DFT results

Compound & Space group & Theory & DOS at EF [per eV per atom] \\
\hline
cubic AlHfIrNi & F4̄3m & r2SCAN meta-GGA & 0.045 \\
orthorhombic Ir₆P₅Y₃ & Pmmn & r2SCAN meta-GGA & 0.33 \\
rhombohedral C₂HfTi & R3̄m & r2SCAN meta-GGA & 0.12 \\
rhombohedral KS₂Yb & R3̄m & r2SCAN meta-GGA & 0.48 \\
orthorhombic Ga₂NiSc₅ & Pbam & r2SCAN meta-GGA & 0.69 \\
cubic H₄Ti₂Zr & Fd3̄m & r2SCAN meta-GGA & 0.050 \\
orthorhombic Ag₂Al₅Ba & Immm & r2SCAN meta-GGA & 0.30 \\
orthorhombic In₈Ni₃Pd₂ & Cmmm & r2SCAN meta-GGA & 0.43 \\
BaSr2Mg2Ga2 & R-3m & r2SCAN meta-GGA & 0.48 \\
tetragonal In₇Ir₂La & I4/mmm & r2SCAN meta-GGA & 0.52 \\
cubic Laves phase erbium dialuminide & - & r2SCAN meta-GGA & 0.63 \\
tetragonal FeNi₅Zn₄ & P4/mmm & r2SCAN meta-GGA & 0.35 \\